Computed values

Formula & System & Functional & Remark & Result \\
\hline
amorphous In-Ga-Zn oxide (In:Ga:Zn = 2:1:1) & O atom (bonded to 1 In, 1 Ga and 1 Zn; 3.08 Å from the defect) at an O vacancy (charge +2; the missing O was bonded to 2 In, 1 Ga and 1 Zn; nearest metals In at 2.1 Å, Ga at 2.4 Å, In at 2.7 Å, Zn at 2.7 Å and In at 3.5 Å) & r²SCAN & not checked against measurements; a learned potential made the glass; without the cell's charged background, about 0.2 eV higher per unit of positive charge; with the core hole its sign may differ & O 1s binding energy shift in the initial-state approximation, relative to the O mean in the pristine film -0.47 eV; O 1s BE shift (initial state only, same atom, defective minus pristine) 0.07 eV \\
amorphous In-Zn oxide (In:Zn = 2:1) & O atom (bonded to 3 In and 1 Zn; 3.36 Å from the defect) at interstitial H (charge +1; as a hydroxyl; nearest metals Zn at 2.5 Å, In at 2.6 Å, In at 2.6 Å, Zn at 2.7 Å and In at 2.8 Å) & r²SCAN & not checked against measurements; a learned potential made the glass; without the cell's charged background, about 0.2 eV higher per unit of positive charge; with the core hole its sign may differ & O 1s binding energy shift in the initial-state approximation, relative to the O mean in the pristine film 0.41 eV; O 1s BE shift (initial state only, same atom, defective minus pristine) 0.03 eV \\
amorphous oxide of In and Ga in the atomic ratio 1:5 & O atom (of a hydroxyl; neighbours Ga at 1.86 Å (which has 4 O), In at 2.11 Å (6 O); H at 1.001 Å; 1.0 Å from the defect) at interstitial H (charge -1; as a hydroxyl; nearest metals Ga at 2.2 Å, Ga at 2.3 Å, In at 2.7 Å, Ga at 3.3 Å and Ga at 3.6 Å) & r²SCAN & not checked against measurements; a learned potential made the glass; the structure isn't a minimum in HSE06; it may ionize in a larger cell; metals trap two of the electrons, and in HSE06 such forms are almost never as stable as charge +1; without the cell's charged background, about 0.2 eV higher per unit of positive charge; with the core hole its sign may differ & O 1s binding energy shift in the initial-state approximation, relative to the O mean in the pristine film 0.34 eV; O 1s BE shift (initial state only, same atom, defective minus pristine) 0.12 eV \\
In-Ga-Zn oxide (amorphous, 2:3:1 metal atomic ratio) & O atom (bonded to 1 In and 2 Ga; 3.18 Å from the defect) at an O vacancy holding one H (charge -1; as H on metal; the missing O was bonded to 2 In, 1 Ga and 1 Zn; nearest metals In at 2.1 Å, Zn at 2.1 Å, Ga at 2.3 Å, In at 2.9 Å and Ga at 3.4 Å) & r²SCAN & not checked against measurements; a learned potential made the glass; it may ionize in a larger cell; metals trap two of the electrons, and in HSE06 such forms are almost never as stable as charge +1; without the cell's charged background, about 0.2 eV higher per unit of positive charge; with the core hole its sign may differ & O 1s binding energy shift in the initial-state approximation, relative to the O mean in the pristine film 0.35 eV; O 1s BE shift (initial state only, same atom, defective minus pristine) 0.08 eV \\
In-Ga-Zn oxide (amorphous, 2:1:2 metal atomic ratio) & O atom (bonded to 1 In, 1 Ga and 1 Zn; 3.14 Å from the defect) at interstitial H (charge -1; as H on metal; nearest metals In at 1.8 Å, In at 2.2 Å, Ga at 2.7 Å, Zn at 2.8 Å and Ga at 2.9 Å) & r²SCAN & not checked against measurements; a learned potential made the glass; usually not the lowest form at this charge; without the cell's charged background, about 0.2 eV higher per unit of positive charge; with the core hole its sign may differ & O 1s binding energy shift in the initial-state approximation, relative to the O mean in the pristine film -0.26 eV; O 1s BE shift (initial state only, same atom, defective minus pristine) -0.20 eV \\
In-Ga-Zn oxide (amorphous, 1:1:4 metal atomic ratio) & O atom (bonded to 4 Zn; 3.07 Å from the defect) at an O vacancy holding one H (charge -1; as H on metal; the missing O was bonded to 1 Ga and 2 Zn; nearest metals Zn at 1.4 Å, Ga at 1.8 Å, Zn at 2.0 Å, Zn at 3.4 Å and In at 3.6 Å) & r²SCAN & not checked against measurements; a learned potential made the glass; it may ionize in a larger cell; metals trap two of the electrons, and in HSE06 such forms are almost never as stable as charge +1; without the cell's charged background, about 0.2 eV higher per unit of positive charge; with the core hole its sign may differ & O 1s binding energy shift in the initial-state approximation, relative to the O mean in the pristine film -0.72 eV; O 1s BE shift (initial state only, same atom, defective minus pristine) -0.13 eV \\
In-Ga-Zn oxide (amorphous, 3:2:1 metal atomic ratio) & O atom (bonded to 2 In and 1 Ga; to 2 In and 2 Ga without the defect; 3.14 Å from the defect) at an O vacancy (charge +2; the missing O was bonded to 1 In, 2 Ga and 1 Zn; nearest metals Zn at 2.4 Å, Ga at 2.5 Å, In at 2.8 Å, Ga at 2.9 Å and Ga at 3.5 Å) & r²SCAN & not checked against measurements; a learned potential made the glass; without the cell's charged background, about 0.2 eV higher per unit of positive charge; with the core hole its sign may differ & O 1s binding energy shift in the initial-state approximation, relative to the O mean in the pristine film -0.01 eV; O 1s BE shift (initial state only, same atom, defective minus pristine) 0.19 eV \\
amorphous In-Ga-Zn oxide (In:Ga:Zn = 1:3:6) & O atom (bonded to 2 In and 2 Zn; 3.59 Å from the defect) at interstitial H (charge -1; as H on metal; nearest metals Zn at 1.6 Å, In at 2.2 Å, Zn at 2.6 Å, Ga at 2.7 Å and Ga at 3.1 Å) & r²SCAN & not checked against measurements; a learned potential made the glass; usually not the lowest form at this charge; includes a lasting rearrangement of the glass; without the cell's charged background, about 0.2 eV higher per unit of positive charge; with the core hole its sign may differ & O 1s binding energy shift in the initial-state approximation, relative to the O mean in the pristine film -0.18 eV; O 1s BE shift (initial state only, same atom, defective minus pristine) -0.10 eV \\
InGaZnO4 quenched into the amorphous state at 3 K ps⁻¹ & O atom (bonded to 1 In and 2 Ga; to 2 In and 2 Ga without the defect; 3.39 Å from the defect) at interstitial H (charge -1; as a hydroxyl; nearest metals Ga at 2.4 Å, Zn at 2.4 Å, In at 2.5 Å, In at 2.8 Å and Ga at 3.3 Å) & r²SCAN & not checked against measurements; a learned potential made the glass; it may ionize in a larger cell; metals trap two of the electrons, and in HSE06 such forms are almost never as stable as charge +1; includes a lasting rearrangement of the glass; without the cell's charged background, about 0.2 eV higher per unit of positive charge; with the core hole its sign may differ & O 1s binding energy shift in the initial-state approximation, relative to the O mean in the pristine film -0.43 eV; O 1s BE shift (initial state only, same atom, defective minus pristine) -0.86 eV \\
amorphous oxide of In and Ga in the atomic ratio 1:1 & O atom (bonded to 2 In and 2 Ga; 2.85 Å from the defect) at an O vacancy (charge +2; the missing O was bonded to 3 In and 1 Ga; nearest metals In at 2.4 Å, In at 2.4 Å, Ga at 2.5 Å, In at 2.6 Å and Ga at 3.1 Å) & r²SCAN & not checked against measurements; a learned potential made the glass; includes a lasting rearrangement of the glass; without the cell's charged background, about 0.2 eV higher per unit of positive charge; with the core hole its sign may differ & O 1s binding energy shift in the initial-state approximation, relative to the O mean in the pristine film 0.30 eV; O 1s BE shift (initial state only, same atom, defective minus pristine) -0.03 eV \\
amorphous oxide of Ga and Zn in the atomic ratio 1:1 & O atom (neighbours Ga at 1.82 Å (which has 4 O), Ga at 1.86 Å (4 O), Zn at 1.93 Å (3 O); 2.8 Å from the defect) at an O vacancy holding one H (charge +1; as H on metal; the missing O was bonded to 2 Ga and 1 Zn; nearest metals Ga at 1.8 Å, Zn at 2.0 Å, Ga at 3.1 Å, Ga at 3.5 Å and Zn at 3.6 Å) & r²SCAN & not checked against measurements; a learned potential made the glass; without the cell's charged background, about 0.2 eV higher per unit of positive charge; with the core hole its sign may differ & O 1s binding energy shift in the initial-state approximation, relative to the O mean in the pristine film 0.23 eV; O 1s BE shift (initial state only, same atom, defective minus pristine) 0.30 eV \\
In-Ga-Zn oxide (amorphous, 10:1:1 metal atomic ratio) & O atom (bonded to 4 In; 1.64 Å from the defect) at an O vacancy (charge +2; the missing O was bonded to 4 In; nearest metals In at 2.0 Å, In at 2.2 Å, In at 2.3 Å, In at 2.3 Å and Ga at 3.4 Å) & r²SCAN & not checked against measurements; a learned potential made the glass; without the cell's charged background, about 0.2 eV higher per unit of positive charge; with the core hole its sign may differ & O 1s binding energy shift in the initial-state approximation, relative to the O mean in the pristine film 0.38 eV; O 1s BE shift (initial state only, same atom, defective minus pristine) 0.40 eV \\
amorphous In-Ga-Zn oxide (In:Ga:Zn = 5:1:3) & O atom (bonded to 3 In and 1 Zn; 3.45 Å from the defect) at interstitial H (charge -1; as a hydroxyl; nearest metals Ga at 2.3 Å, Zn at 2.4 Å, In at 2.7 Å, Zn at 2.8 Å and In at 2.9 Å) & r²SCAN & not checked against measurements; a learned potential made the glass; it may ionize in a larger cell; metals trap two of the electrons, and in HSE06 such forms are almost never as stable as charge +1; includes a lasting rearrangement of the glass; without the cell's charged background, about 0.2 eV higher per unit of positive charge; with the core hole its sign may differ & O 1s binding energy shift in the initial-state approximation, relative to the O mean in the pristine film 0.14 eV; O 1s BE shift (initial state only, same atom, defective minus pristine) 0.23 eV \\
amorphous oxide of In and Zn in the atomic ratio 1:2 & O atom (of a hydroxyl; neighbours Zn at 1.99 Å (which has 3 O), In at 2.17 Å (6 O), In at 2.30 Å (6 O); H at 1.025 Å; 1.03 Å from the defect) at interstitial H (charge -1; as a hydroxyl; nearest metals Zn at 2.3 Å, Zn at 2.5 Å, In at 2.6 Å, In at 2.6 Å and In at 2.8 Å) & r²SCAN & not checked against measurements; a learned potential made the glass; it may ionize in a larger cell; metals trap two of the electrons, and in HSE06 such forms are almost never as stable as charge +1; includes a lasting rearrangement of the glass; without the cell's charged background, about 0.2 eV higher per unit of positive charge; with the core hole its sign may differ & O 1s binding energy shift in the initial-state approximation, relative to the O mean in the pristine film 0.62 eV; O 1s BE shift (initial state only, same atom, defective minus pristine) 1.68 eV \\
amorphous In-Ga-Zn oxide (In:Ga:Zn = 1:4:1) & O atom (bonded to 1 In, 2 Ga and 1 Zn; 2.59 Å from the defect) at an O vacancy (charge 0; the missing O was bonded to 1 In, 2 Ga and 1 Zn; nearest metals Ga at 1.5 Å, Zn at 1.7 Å, Ga at 2.3 Å, In at 2.3 Å and Ga at 3.5 Å) & r²SCAN & not checked against measurements; a learned potential made the glass; with the core hole its sign may differ & O 1s binding energy shift in the initial-state approximation, relative to the O mean in the pristine film 0.48 eV; O 1s BE shift (initial state only, same atom, defective minus pristine) 0.00 eV \\
In-Ga-Zn oxide (amorphous, 1:2:1 metal atomic ratio) & O atom (bonded to 1 In and 2 Ga; 3.43 Å from the defect) at an O vacancy holding one H (charge -1; as H on metal; the missing O was bonded to 1 In and 2 Ga; nearest metals Ga at 1.7 Å, Ga at 2.1 Å, Ga at 2.5 Å, In at 3.2 Å and In at 3.4 Å) & r²SCAN & not checked against measurements; a learned potential made the glass; metals trap two of the electrons, and in HSE06 such forms are almost never as stable as charge +1; includes a lasting rearrangement of the glass; without the cell's charged background, about 0.2 eV higher per unit of positive charge; with the core hole its sign may differ & O 1s binding energy shift in the initial-state approximation, relative to the O mean in the pristine film 0.49 eV; O 1s BE shift (initial state only, same atom, defective minus pristine) 0.01 eV \\
amorphous In-Ga-Zn oxide (In:Ga:Zn = 1:3:2) & O atom (bonded to 1 In and 2 Ga; 3.54 Å from the defect) at interstitial H (charge -1; as a hydroxyl; nearest metals Ga at 2.3 Å, Zn at 2.4 Å, Zn at 2.7 Å, In at 2.8 Å and Ga at 2.8 Å) & r²SCAN & not checked against measurements; a learned potential made the glass; metals trap two of the electrons, and in HSE06 such forms are almost never as stable as charge +1; includes a lasting rearrangement of the glass; without the cell's charged background, about 0.2 eV higher per unit of positive charge; with the core hole its sign may differ & O 1s binding energy shift in the initial-state approximation, relative to the O mean in the pristine film -0.02 eV; O 1s BE shift (initial state only, same atom, defective minus pristine) 0.22 eV \\
amorphous oxide of In and Zn in the atomic ratio 5:1 & O atom (bonded to 3 In and 1 Zn; 2.79 Å from the defect) at an O vacancy holding one H (charge +1; as H on metal; the missing O was bonded to 4 In; nearest metals In at 2.1 Å, In at 2.2 Å, In at 2.2 Å, In at 2.4 Å and In at 3.8 Å) & r²SCAN & not checked against measurements; a learned potential made the glass; includes a lasting rearrangement of the glass; without the cell's charged background, about 0.2 eV higher per unit of positive charge; with the core hole its sign may differ & O 1s binding energy shift in the initial-state approximation, relative to the O mean in the pristine film 0.15 eV; O 1s BE shift (initial state only, same atom, defective minus pristine) -0.11 eV \\
amorphous oxide of Ga and Zn in the atomic ratio 2:1 & O atom (neighbours Ga at 1.85 Å (which has 4 O), Ga at 1.85 Å (4 O), Zn at 2.02 Å (4 O)), melt-quench model no. 4, without defects & r²SCAN & not checked against measurements; a learned potential made the glass & O 1s binding energy shift in the initial-state approximation, relative to the O mean in the pristine film -0.03 eV \\
In-Ga-Zn oxide (amorphous, 4:1:1 metal atomic ratio) & O atom (bonded to 4 In; 2.27 Å from the defect) at an O vacancy (charge +2; the missing O was bonded to 4 In; nearest metals In at 2.0 Å, In at 2.6 Å, In at 2.6 Å, In at 2.7 Å and In at 3.6 Å) & r²SCAN & not checked against measurements; a learned potential made the glass; includes a lasting rearrangement of the glass; without the cell's charged background, about 0.2 eV higher per unit of positive charge; with the core hole its sign may differ & O 1s binding energy shift in the initial-state approximation, relative to the O mean in the pristine film 0.63 eV; O 1s BE shift (initial state only, same atom, defective minus pristine) 0.49 eV \\
In-Ga-Zn oxide (amorphous, 1:1:2 metal atomic ratio) & O atom (bonded to 1 In, 1 Ga and 2 Zn; 2.63 Å from the defect) at an O vacancy holding one H (charge -1; as H on metal; the missing O was bonded to 1 Ga and 2 Zn; nearest metals Zn at 1.6 Å, Ga at 1.7 Å, Zn at 2.1 Å, Zn at 3.2 Å and Ga at 3.3 Å) & r²SCAN & not checked against measurements; a learned potential made the glass; it may ionize in a larger cell; metals trap two of the electrons, and in HSE06 such forms are almost never as stable as charge +1; without the cell's charged background, about 0.2 eV higher per unit of positive charge; with the core hole its sign may differ & O 1s binding energy shift in the initial-state approximation, relative to the O mean in the pristine film -0.33 eV; O 1s BE shift (initial state only, same atom, defective minus pristine) -0.23 eV \\
In-Ga-Zn oxide (amorphous, 3:1:1 metal atomic ratio) & O atom (neighbours Ga at 1.86 Å (which has 4 O), In at 2.03 Å (4 O), Zn at 2.07 Å (4 O); 2.88 Å from the defect) at an O vacancy (charge +2; the missing O was bonded to 4 In; nearest metals In at 2.2 Å, In at 2.5 Å, In at 2.6 Å, In at 2.7 Å and In at 3.1 Å) & r²SCAN & not checked against measurements; a learned potential made the glass; without the cell's charged background, about 0.2 eV higher per unit of positive charge; with the core hole its sign may differ & O 1s binding energy shift in the initial-state approximation, relative to the O mean in the pristine film 0.77 eV; O 1s BE shift (initial state only, same atom, defective minus pristine) 0.74 eV \\
amorphous Ga-Zn oxide (Ga:Zn = 1:5) & O atom (bonded to 1 Ga and 3 Zn; 2.94 Å from the defect) at interstitial H (charge -1; as a hydroxyl; nearest metals Zn at 2.5 Å, Zn at 2.6 Å, Zn at 2.7 Å, Zn at 2.8 Å and Zn at 2.9 Å) & r²SCAN & not checked against measurements; a learned potential made the glass; metals trap two of the electrons, and in HSE06 such forms are almost never as stable as charge +1; includes a lasting rearrangement of the glass; without the cell's charged background, about 0.2 eV higher per unit of positive charge; with the core hole its sign may differ & O 1s binding energy shift in the initial-state approximation, relative to the O mean in the pristine film 0.16 eV; O 1s BE shift (initial state only, same atom, defective minus pristine) 0.33 eV \\
amorphous oxide of Ga and Zn in the atomic ratio 1:2 & O atom (neighbours Ga at 1.89 Å (which has 3 O), Ga at 1.89 Å (5 O), Zn at 1.96 Å (4 O); 3.18 Å from the defect) at an O vacancy (charge 0; the missing O was bonded to 2 Ga and 1 Zn; nearest metals Zn at 1.5 Å, Ga at 1.9 Å, Ga at 2.4 Å, Ga at 2.9 Å and Zn at 3.2 Å) & r²SCAN & not checked against measurements; a learned potential made the glass; includes a lasting rearrangement of the glass; with the core hole its sign may differ & O 1s binding energy shift in the initial-state approximation, relative to the O mean in the pristine film -0.57 eV; O 1s BE shift (initial state only, same atom, defective minus pristine) -0.84 eV \\